Computed values

- amorphous SiO2 with 4.1 OH/nm², tetrakis(dimethylamido)zirconium adsorbed on a full inhibitor layer of acetic acid (bound by AcOH + OH* → C2H3O2* + H2O; 3.4 per nm²), less one molecule per cell,, 1.45 nm² supercell: ωB97M-V//r2SCAN+rVV10 (remark: not checked against measurements; one patch of a glass that a learned potential made; the slab has a lower form) molecular adsorption energy (negative if bound) -1.08 eV